{"formula": "reaction Ta(CH3)3Cl2* → Ta(CH2)(CH3)2Cl2* + H* on Al-terminated Al3Ta(110) precovered with 3.6 CH3CH(CH2)CH3 per nm²", "case": "in-plane cell area 1.4 nm²", "xc": "rev-vdW-DF2", "remark": "this method missed its lab check on clean surfaces' barriers; the layer rearranges into a higher form than its reference, and a lower one may exist; it binds differently on the clean surface", "transition-state destabilisation relative to the clean surface, both energies referenced to the gas (positive = less stable) [eV]": 1.12}
{"formula": "amorphous Ti60Al15O25", "case": "melt-quenched", "xc": "r²SCAN on PBEsol geometries", "remark": "a learned potential made the glass", "approx. PDOS_Ti(EF)/ΣPDOS(EF) [%]": 96, "approx. PDOS_Al(EF)/ΣPDOS(EF) [%]": 1, "approx. PDOS_O(EF)/ΣPDOS(EF) [%]": 2}
{"formula": "4H-SiC(11-20) with hydrogen surface termination", "case": "neutral O atom on C's site, in-plane supercell area of 1.07 nm²", "xc": "HSE06-D3(BJ)//r²SCAN+rVV10", "remark": "its electronic state is in doubt; its k-points omit Γ, so the gap may be too wide", "theoretical gap of the thin slab with its surface states (with O in the top atomic layer, without that site's H) [eV]": 0.47, "highest occupied level of the slab (with O in the top atomic layer, without that site's H, relative to vacuum) [eV]": -2.23, "lowest unoccupied level of the slab (with O in the top atomic layer, without that site's H, relative to vacuum) [eV]": -1.76}
{"formula": "Sc_Ru in RuAl(110) (Al/Ru-terminated, site depth 4.2 Å)", "xc": "r²SCAN+rVV10 on rescaled rev-vdW-DF2 geometries", "remark": "the same calculation in rev-vdW-DF2 missed its lab check on pure metals; the slab may have a lower magnetic state", "substitution energy E_sub (Sc on the Ru site, elemental solid reference states) [eV]": 0.37}
{"formula": "bare Rh(111)", "case": "band of the rock of CH3 bonded to two Rh (the higher in wavenumber of 2 such; one mode per cell) at the reacting site before the step Me* + H* → CH4 (earlier: CH4 dissociates at a bond to H), 1.0 nm² cell", "xc": "r²SCAN+rVV10", "remark": "not checked against measurements", "IR intensity per cell from the dynamic dipole normal to the surface [km/mol]": 0.5}
{"formula": "a-In–Ga–Zn–O with cation ratio In:Ga:Zn = 2:3:1", "case": "Ga atom (with a share of the trapped electrons; neighbours O at 1.81, 1.91 and 1.95 Å; nearest metal In at 2.57 Å; 3.46 Å from the defect) at interstitial H (charge -1; as a hydroxyl; nearest metals Ga at 2.3 Å, Zn at 2.5 Å, Zn at 2.8 Å, Ga at 2.9 Å and In at 2.9 Å)", "xc": "HSE06 ΔSCF on r²SCAN geometries", "remark": "not checked against measurements; a learned potential made the glass; it may ionize in a larger cell; metals trap two of the electrons, and in HSE06 such forms are almost never as stable as charge +1; without the cell's charged background, about 0.2 eV higher per unit of positive charge", "ΔBE(Ga 2p) relative to the Ga mean in the defect-free film [eV]": -1.00}
{"formula": "HZO", "sg": "No. 7", "case": "W_Hf–Vac_Zr complex, polar orthorhombic phase, Hf and Zr in alternate (001) planes, charge -1, spin 1/2, about C1 symmetry, nucleus: Zr with 7 O at 2.00 to 2.29 Å, 2.13 Å from the atom with the most spin", "xc": "HSE", "remark": "this charge is never the stable one", "quadrupolar coupling constant of ⁹¹Zr [MHz]": 31.6, "asymmetry of the EFG tensor": 0.61, "local spin population from Voronoi analysis [electrons]": -0.013, "Ns↑ − Ns↓ in the atom's PAW sphere [electrons]": -0.003, "d-projected spin magnetization within the atom's PAW sphere [electrons]": -0.010}
{"formula": "reaction SiH4* → SiH3* + H* on Si-terminated NiSi2(111) precovered with 5.2 CH2CHCH2 per nm²", "case": "in-plane cell area 1.15 nm²", "xc": "optB88-vdW//rev-vdW-DF2", "remark": "the same calculation in rev-vdW-DF2 missed its lab check on clean surfaces' barriers; the layer has a lower arrangement that the search missed; the surface itself rearranges; the search may have missed a lower arrangement of the layer", "transition-state level on the energy profile, with the gas-phase reactant as zero [eV]": 1.18}
{"formula": "clean tantalum (110) surface", "case": "reaction Ni(CO)4 → Ni(CO)3* + CO* (dissociative adsorption), A = 1.23 nm² per surface cell", "xc": "transition-state theory on rev-vdW-DF2//r²SCAN+rVV10", "remark": "r2SCAN+rVV10 missed its lab check on barriers", "log₁₀ of the first-order rate constant for reaction from the adsorbed state, in s⁻¹, at 100 °C": 6.4, "log₁₀ of the first-order rate constant for reaction from the adsorbed state, in s⁻¹, at 200 °C": 7.8, "log₁₀ of the first-order rate constant for reaction from the adsorbed state, in s⁻¹, at 300 °C": 8.7, "log₁₀ of the first-order rate constant for reaction from the adsorbed state, in s⁻¹, at 400 °C": 9.3}
{"formula": "the gas-phase ligand exchange Ir(acac)(CO)2 + TiCl4 → IrCl(CO)2 + Ti(acac)Cl3", "case": "acac: acetylacetonate", "xc": "PBE0-D3(BJ)//ωB97X-D3(BJ)", "remark": "not checked against measurements", "singlet TS enthalpy at 298 K with respect to the isolated reactants (step 1 of 2) [kJ mol⁻¹]": 21.4}
{"formula": "In dangling bond (backed by two P and one O) with added OH near the interface of HfO2 on In-terminated InP(001)", "case": "in InP, 1.0 Å from the lower cation-terminated InP(001)/HfO2 interface (no. 2)", "xc": "HSE", "remark": "one site in one model; shallow levels aren't counted; a lower structure may be missing; the passivant also bonds to other atoms; its depth differs with its charge", "stable charge state q for EF anywhere in the InP band gap [e]": 0.00}
{"formula": "hafnium silicate", "sg": "No. 141", "case": "Co_Hf center, charge -1, spin 2, about C2v symmetry, nucleus: Co with 6 O at 2.03 to 2.12 Å, part of the defect and with the most spin", "xc": "PBEsol on HSE06 geometries", "remark": "not checked against measurements", "⁵⁹Co nuclear quadrupole coupling constant [MHz]": 183}
{"formula": "indium gallium oxide (amorphous, 1 In per 2 Ga)", "case": "O atom (neighbours Ga at 1.78 Å (which has 4 O), In at 2.12 Å (6 O), In at 2.22 Å (6 O)), quenched structure 8, no defects, broadening of 1 eV, energy axis shifted so the ZnO peak matches experiment", "xc": "LAK with a full core hole on r²SCAN geometries", "remark": "not checked against measurements; a learned potential made the glass", "σ_peak (O K-edge absorption, 1st of 4 peaks) [Mb]": 0.94, "maximum cross-section σ_max of O K-edge absorption peak 2 of 4 [Mb]": 0.71, "O K-edge NEXAFS cross section at the 3rd of 4 maxima [Mb]": 0.60, "O K-edge XAS intensity at the top of peak 4 of 4 (as a cross section) [Mb]": 0.36}
{"formula": "cluster of 2 indium atoms on the otherwise adsorbate-free (110) face of rutile TiO2", "case": "most stable configuration found, no reaction with the surface", "xc": "HSE06+D3(BJ)//r²SCAN+rVV10", "remark": "the same calculation in r2SCAN+rVV10 missed its lab check; the program warned about an electronic state; depends on the slab's thickness", "Eb/n relative to isolated adatoms (positive = attractive) [eV]": -0.04, "detachment energy of one atom to an isolated adatom [eV]": -0.09, "average binding energy per atom of the supported cluster, free-atom reference (positive = bound) [eV]": 2.34}
{"formula": "beta-gallium oxide", "sg": "No. 12", "case": "Cl_O–Li_Ga complex, charge 0, spin 1/2, on the Ga site with 4 O at a mean 1.84 Å and the O site with 3 Ga at a mean 1.91 Å, about C1 symmetry, nucleus: O with 3 Ga at 1.86 to 2.02 Å, 2.45 Å from the atom with the most spin", "xc": "r²SCAN on HSE06 geometries", "remark": "in a test radical the isotropic part was over 25% off the all-electron value", "a_iso(¹⁷O) [MHz]": -46.2, "¹⁷O anisotropic HFCC A_aniso (A∥ = A_iso + 2A_aniso) [MHz]": -32.6}
{"formula": "indium gallium oxide (amorphous, 2 In per 1 Ga)", "case": "In atom (bonded to 7 O at 2.13 to 2.43 Å), pristine, quenched model 3", "xc": "LAK on r²SCAN geometries", "remark": "such values missed their lab check, which had only other elements; a learned potential made the glass", "QCC C_Q for In-115 [MHz]": -148}